Simulation summary

With DFT (PBEsol), we obtain for monoclinic NaOH [P21/m] a calculated largest energy gap near the Fermi level of 3.003 eV and a calculated highest occupied to lowest unoccupied eigenvalue gap of 3.003 eV.
With DFT (r2SCAN), we obtain for Nb₂CSb MAX phase a density of states within about 0.2 eV of the Fermi energy of 0.511 states/eV per atom.
Calculations on Hf₃Ge₂(100) [#127] (3.5-Å-thick slab) with DFT (PBEsol) yield a specific surface energy of 2.40 J/m^2.
Calculations on W₆Mo(110) [#12] (4.3-Å-thick slab) with revPBE (remark: doubtful: it includes the strain energy of another functional's geometry) yield a specific surface energy of 3.39 J/m^2.